## Cu₂SiSe₃ (#8), ordered Imm2 structure
DFT (PBEsol) results
energy relative to the Cc ordering: 5.364 meV atom⁻¹

## Hg3SeTe2 (Cm), Imm2 order
Stillinger-Weber (force field) results
energy relative to the Cc ordering: 0.287 meV atom⁻¹

## CdGePAs (#7)
HSE06 hybrid DFT results
energy relative to the Cc ordering: 1.575 meV atom⁻¹

## MgHg₂S₃ (#8), ordered Imm2 structure
r2SCAN meta-GGA results
energy relative to the Cc ordering: -0.034 meV atom⁻¹

## CuInSeS (#1), P1 ordered phase, 58% dissimilar pairs
r2SCAN+SOC results
remark: doubtful: it includes the strain energy of another functional's geometry
energy relative to the Cc ordering: 33.15 meV atom⁻¹

## Cu₂SiS₃ (#44)
DFT-LDA results
remark: doubtful: it includes the strain energy of another functional's geometry
energy relative to the Cc ordering: 8.071 meV atom⁻¹

## Ta₃WAs₄ (#6)
MACE-MPA-0 (machine-learned potential) results
energy relative to the Cc ordering: 1.958 meV atom⁻¹

## MgCd₂Te₃ (#8), ordered Imm2 structure
vdW-DF-C09 results
remark: doubtful: it includes the strain energy of another functional's geometry
energy relative to the Cc ordering: -0.046 meV atom⁻¹